| crystal | system | functional | remark | result |
|---|---|---|---|---|
| C interstitial at the asymmetric Σ27 (1 -4 1)/(-11 -4 5) grain boundary in fcc Ir (35.4° misorientation) | site 2 of 148, sorted from most to least stable with an ML potential, 1.06 solute atoms nm⁻² | PBEsol + SOC + Landauer transport | the same calculation in r2SCAN missed its lab check on pure metals' clean boundaries | segregation-induced change in GB specific resistance 0.029 fΩ m²; RA 0.678 fΩ m²; average probability that an electron coming from the (1 -4 1) grain is reflected 56.9 %; average probability that an electron coming from the (-11 -4 5) grain is reflected 56.6 %; Landauer conductance per unit area 0.8362 ×10¹⁵ S/m² |
| silicon at the (110) twist boundary (Σ3) of bcc tungsten | substitutional (W replaced), solute loading 1.17 atoms per nm² | PBEsol + SOC + Landauer transport | the same calculation in r2SCAN missed its lab check on pure metals' clean boundaries; the functionals differ widely on the added resistance; may not be converged | segregation-induced change in GB specific resistance 0.060 fΩ m²; RA 1.70 fΩ m²; mean electron reflection probability 56.0 %; Landauer conductance per unit area 0.3296 ×10¹⁵ S/m² |
| Ni impurity at the fcc Rh Σ9 (114)[1-10] symmetric tilt GB | substitutional (Rh replaced), solute loading 3.26 atoms per nm² | LDA + Landauer transport | the same calculation in r2SCAN missed its lab check on pure metals' clean boundaries; what a magnetic solute adds depends strongly on the functional; the functionals differ on the solute's moment; may not be converged; its magnetic state is unsure | segregation-induced change in GB specific resistance 0.003 fΩ m²; RA 0.421 fΩ m²; mean electron reflection probability 49.8 %; Landauer conductance per unit area 1.184 ×10¹⁵ S/m² |
| Mg at the Σ13 (510)[001] symmetric tilt grain boundary in fcc Cu | substituting for Cu, 1.02 solute atoms per nm² | PBEsol + Landauer transport | the same calculation in r2SCAN missed its lab check on pure metals' clean boundaries; may not be converged | segregation-induced change in GB specific resistance 0.005 fΩ m²; RA 0.116 fΩ m²; mean electron reflection probability 11.7 %; Landauer conductance per unit area 1.001 ×10¹⁵ S/m² |